| crystal | system | theory | remark | result |
|---|---|---|---|---|
| the reaction Ru(C2H5)* + H* → Ru* + C2H6* on Ru(10-15) | - | harmonic transition-state theory on rev-vdW-DF2 | this method missed its lab check on barriers | log10 of the forward rate constant in site⁻¹ s⁻¹ at 200 °C and unit coverages 0.3; log10 of the forward rate constant in site⁻¹ s⁻¹ at 300 °C and unit coverages 2.7; log10 of the forward rate constant in site⁻¹ s⁻¹ at 400 °C and unit coverages 4.3; log10 of the reverse reaction rate per site in s⁻¹ at unit coverages and 300 °C 7.1 |
| the reaction MoBr4* + B* → MoBr3* + BBr* on Mo(110) | - | harmonic transition-state theory on rev-vdW-DF2 | this method missed its lab check on barriers; only an estimate, as no saddle converged; a reactant or product has no intact minimum; further bonds break past the saddle | log10 of the forward rate constant in site⁻¹ s⁻¹ at 200 °C and unit coverages 3.7; log10 of the forward rate constant in site⁻¹ s⁻¹ at 300 °C and unit coverages 5.2; log10 of the forward rate constant in site⁻¹ s⁻¹ at 400 °C and unit coverages 6.3 |
| reaction Rh(C2H4)2(acac)* + H* → Rh(C2H4)2* + Hacac* on Rh(211) | Hacac: acetylacetone (enol), acac: acetylacetonate | harmonic transition-state theory on rev-vdW-DF2 | this method missed its lab check on barriers; only an estimate, as no saddle converged | log10 of the forward rate constant in site⁻¹ s⁻¹ at 200 °C and unit coverages 1.1; log10 of the forward rate constant in site⁻¹ s⁻¹ at 300 °C and unit coverages 3.4; log10 of the forward rate constant in site⁻¹ s⁻¹ at 400 °C and unit coverages 5.0 |
| AlH_ads → Al_ads + H_ads on the (111) surface of iridium | - | harmonic transition-state theory on RPBE//rev-vdW-DF2 | an earlier saddle may be higher | log10 of the forward rate constant in s⁻¹ at 200 °C 9.9; log10 of the forward rate constant in s⁻¹ at 300 °C 10.5; log10 of the forward rate constant in s⁻¹ at 400 °C 10.9; log10 of the reverse reaction rate per site in s⁻¹ at unit coverages and 300 °C 11.9 |